Calculated properties

Within DFT (r2SCAN), TaSn3S5TeSe2 in Pm (remark: doubtful: it includes the strain energy of another functional's geometry) is found to have an excess enthalpy over a mechanical mixture of Pm TaSn3S5Se3 and Pm TaSn3S5Te3 of 6.705 meV atom⁻¹.